Computed values

formula & space group & theory & result \\
\hline
tetragonal V$_{2}$Pt$_{3}$Zn & No. 123 & DFT-HSE06 & theoretical band-gap energy 0.00 eV \\
Pt3TaTeSe7 & Pm & HSE06+D3(BJ) & ΔH$_{f}$ -0.50 eV per atom \\